Calculated properties

## MgCu2GeTe4 (space group I-42m)
LMBJ results
conduction-band effective mass: 0.33 m₀

## FeNiP (space group P-62m)
vdW-DF-C09 results
net magnetic moment μ: 0.42 μ_B/atom

## Ga2Ge2O7 (space group #12)
HSE06+BSE results
n at 589 nm including e–h interaction: 1.946

## ZnPt2Ru (space group #123)
r²SCAN results
formation enthalpy: -0.11 eV per atom

## NiAs-type PdTe, +2.4% uniaxial strain along [1-100], other dimensions held
LDA results
electronic DOS in a window of about ±0.2 eV centered on the Fermi energy: 0.509 states/eV per atom
strain energy per atom: 5.308 meV/atom
uniaxial stress σ (positive in tension): 3.690 GPa

## Mo2NbHfC4 (space group #25)
GGA-PBEsol results
remark: without LO-TO splitting
ω_max(Γ): 684 cm-1

## SnIn3 (space group #221)
HSE results
remark: doubtful: it includes the strain energy of another functional's geometry
formation enthalpy: 0.03 eV per atom

## AlAgSiS4 (space group #82)
N12 results
incompressibility: 42 GPa

## β-GaS (space group #194)
sX-LDA results
calculated direct gap Eg,dir: 2.244 eV
experiment: smallest direct gap = 3.05 eV (hexagonal)

## chalcopyrite SnCdAs2 (space group #122), +1.6% biaxial strain in the (110) plane, other dimensions held
GGA-PBEsol results
strain energy per atom: 5.511 meV/atom
⟨σ∥⟩ (tension positive): 1.904 GPa

## Rh3IrYCa (space group #160), +2.4% shear strain between [0001] and [1-100]
CHGNet 0.3.0 (machine-learned potential) results
wavenumber of the lowest-lying optical phonon at the Brillouin zone centre (negative if imaginary): 60.94 cm-1

## delta-Pd2Al3 (space group P-3m1)
GGA-PBEsol results
remark: without LO-TO splitting
ω_max(Γ): 338 cm-1

## AlZn2YSi (space group #44)
PET-OMat-S (machine-learned potential) results
incompressibility: 83 GPa

## Zn2RuY2 (space group #139), on the lattice of Sc2RuZn2
r²SCAN results
calculated E_gap: 0.00 eV

## InBi3Se3Te3 (space group #160)
GFN1-xTB (tight binding) results
remark: without LO-TO splitting
ω_max(Γ): 225 cm-1

## Lu2NS (space group #160), on the lattice of Sc2NS
AM05 results
electronic DOS in a window of about ±0.2 eV centered on the Fermi energy: 0.346 states/eV per atom
⟨vF⟩: 4.663 10⁵ m/s

## PtZr6Sb2 (space group #189), +2.4% biaxial strain in the (11-20) plane
r²SCAN results
out-of-plane strain ε⊥ for the (11-20) orientation: -1.948 %

## Ni2LaAs2 (space group #139), -0.75% biaxial strain in the (001) plane
r²SCAN results
remark: without LO-TO splitting
ω_max(Γ): 240 cm-1

## Cu2AgFrSe2 (space group #12), +1% biaxial strain in the (010) plane
r²SCAN+D3(BJ) results
remark: without LO-TO splitting
ω_max(Γ): 332 cm-1

## Rh3MgB (space group #38)
TM results
calculated E_gap: 0.00 eV

## PbSi3Ge4 (space group #160), -0.75% biaxial strain in the (0001) plane
HSE results
calculated E_gap: 0.00 eV

## In2ZnMgSr (space group #119)
HISS results
electronic DOS in a window of about ±0.2 eV centered on the Fermi energy: 0.397 states/eV per atom

## In2Al2N2PAs (space group #8)
r²SCAN results
density: 4.821 g cm⁻³
average nearest-neighbour interatomic distance: 2.119 Å
lattice parameter a: 12.47 Å
lattice parameter b: 3.632 Å
unit cell dimension c: 6.427 Å
conventional unit cell angle β: 98.94 deg

## MoTiSiGe (space group #25)
LDA results
cell volume per atom: 14.7 A^3/atom

## Ga3BP4 (space group #38)
PET-MAD-S 1.6 (machine-learned potential) results
formation enthalpy: -0.35 eV per atom

## Al3In4P6Sb (space group #8)
evGW@r²SCAN results
calculated E_gap: 2.00 eV

## Mg2SbH (space group #129)
GGA-PBEsol results
electronic DOS in a window of about ±0.2 eV centered on the Fermi energy: 0.114 states/eV per atom

## LaCl2Br (space group #166)
r²SCAN+rVV10 results
cell volume per atom: 27.6 A^3/atom

## Cu2PtHf (space group #123)
SevenNet-0 (machine-learned potential) results
remark: without LO-TO splitting
ω_max(Γ): 168 cm-1

## Al2O3 (space group #160), +3% biaxial strain in the (0001) plane, other dimensions held
GGA-PBEsol results
calculated direct gap Eg,dir: 3.378 eV
experiment: unstrained Al2O3 (α, R-3c): band gap = 8.8 eV (300 K)

## AuCaO2 (space group #12)
r²SCAN results
incompressibility: 105 GPa

## Ti3Ta2CN4 (space group #187)
GGA-PBEsol results
density: 9.387 g cm⁻³
average nearest-neighbour interatomic distance: 2.166 Å
lattice parameter a: 2.921 Å
unit cell dimension c: 13.73 Å
mean Ti-site bond distance (CN = 6): 2.151 Å